Simulation summary

MS-B86bl predicts that InTi2N in R3m, no. 160 (with the lattice vectors of Hf2InN) has a calculated band gap of 0.00 eV. Experiment gives unstrained InTi2N (Cr2AlC type, P63/mmc) a band gap of 0 eV (a metal, no gap).
GGA-PBEsol gives BeNaP in P63/mmc, no. 194 a volume of 16.9 Å³/atom.
GGA-PBEsol predicts that Ga3Zn3Ti in R-3m, no. 166 has a volume of 16.2 Å³/atom.
SevenNet-l3i5 (machine-learned potential) gives NiMnBaSb2 in F222, no. 22 a volume of 24.7 Å³/atom.
PET-MAD-S 1.6+D3(BJ) (machine-learned potential) predicts that I3F in Cmc21, no. 36 (remark: without LO-TO splitting) has a highest zone-center phonon of 405 cm-1.
PBEsol+SOC predicts that PtCaAs in P-6m2, no. 187 (with the lattice vectors of LaPtAs) has a density of states within about 0.2 eV of the Fermi level of 0.455 states/eV per atom and a mean Fermi velocity of 5.896 10⁵ m/s.
r²SCAN+rVV10 gives Al3Ga2P5 in Imm2, no. 44 (with the lattice vectors of Ga2Al3As5) a calculated smallest direct gap of 2.034 eV.
GGA-PBEsol gives MoW4Nb in C2/m, no. 12 (pressurized to 4 GPa) a calculated band gap of 0.00 eV.
GGA-PBEsol predicts that MgSrBa2O in P4/mmm, no. 123 has a formation energy of -1.07 eV/atom.
PET-MAD-S 1.6 (machine-learned potential) gives W2SiGe3 in Amm2 a formation energy of 0.04 eV/atom.
LDA predicts that SnCdCuAgS4 in I-4, no. 82 has a volume of 21.6 Å³/atom.
r²SCAN gives Sn2Cs2O3 in R-3m, no. 166 an electron effective mass of 0.32 m_e.